{"formula": "ScIrCoAl", "sg": "F-43m, cubic", "xc": "TPSS", "remark": "doubtful: it includes the strain energy of another functional's geometry", "energy of formation [eV per atom]": -0.76}
{"formula": "Hf6C", "sg": "P-31m, trigonal", "xc": "AM05", "remark": "doubtful: it includes the strain energy of another functional's geometry", "energy of formation [eV per atom]": -0.24}
{"formula": "BaZrAg", "sg": "P4/nmm", "xc": "GGA-PBEsol", "energy of formation [eV per atom]": 0.10}
{"formula": "SnGeSi8", "sg": "Cm", "xc": "WC", "remark": "doubtful: it includes the strain energy of another functional's geometry", "energy of formation [eV per atom]": 0.05}
{"formula": "Ba2SrCa3As6", "sg": "R32", "xc": "GGA-PBEsol", "energy of formation [eV per atom]": -1.06}
{"formula": "MoWSe4", "sg": "P-6m2, hexagonal", "xc": "rVV10", "energy of formation [eV per atom]": -0.53}
{"formula": "Zr6AuP2", "sg": "P-62m, hexagonal", "xc": "WC", "remark": "doubtful: it includes the strain energy of another functional's geometry", "energy of formation [eV per atom]": -0.84}
{"formula": "Bi2ScAlO6", "sg": "R3, rhombohedral", "xc": "GGA-PBEsol", "energy of formation [eV per atom]": -2.33}
{"formula": "CaVO3", "sg": "Cmcm, orthorhombic", "xc": "GGA-PBEsol", "energy of formation [eV per atom]": -2.76}
{"formula": "Mo2SnS6", "sg": "P-3m1, trigonal", "xc": "rVV10", "energy of formation [eV per atom]": -0.55}
{"formula": "SrNi2B2N", "sg": "I4/mmm, tetragonal", "xc": "HSE", "energy of formation [eV per atom]": -0.51}
{"formula": "NbNi2Al", "sg": "P63/mmc, hexagonal", "xc": "OFR2", "energy of formation [eV per atom]": -0.47}
{"formula": "BaMgAu2Zn2", "sg": "P-3m1, trigonal", "xc": "HSE", "remark": "doubtful: it includes the strain energy of another functional's geometry", "energy of formation [eV per atom]": -0.50}
{"formula": "mercury sulfide (HgS)", "sg": "P42/mnm, tetragonal", "xc": "MACE-MPA-0 (machine-learned potential)", "energy of formation [eV per atom]": -0.11, "lab value": "HgS (cinnabar, P3121): formation enthalpy -13.9 kcal/mol, or -0.301 eV/atom (298 K)"}
{"formula": "Ca4P2ClBr", "sg": "P2/m, monoclinic", "xc": "PET-OMAD-S+D3(BJ) (machine-learned potential)", "energy of formation [eV per atom]": -1.76}
{"formula": "Li2NaAuO", "sg": "P4/mmm, tetragonal", "xc": "SevenNet-l3i5+D3(BJ) (machine-learned potential)", "energy of formation [eV per atom]": -1.05}